First-principles data

Q: What does HSE06 give for the neutral Sn self-interstitial (Sn_i) in ZrSnGe2O7 (space group C2) (33-atom supercell, referenced to the pure elements)?
A: The ΔE_f is 3.9 eV.

Task: estimate the r²SCAN result for a neutral F vacancy (V_F) (site 3 of 4) in InNH5OF4 (space group P-1) (24-site supercell) (remark: doubtful).
Answer: maximum host-atom displacement Δr_max 0.832 angstrom